DFT results

DD-r2SCANH gives Cd3In3P3Se2S (Cm) (at 1.5 GPa) a theoretical minimum direct energy gap of 1.802 eV.
r2SCAN+D3(BJ)-ATM gives AuCu (I4_1/amd, No. 141) a N(E) within ~0.2 eV of EF of 0.282 states/eV per atom and an average vF of 10.89 10⁵ m/s.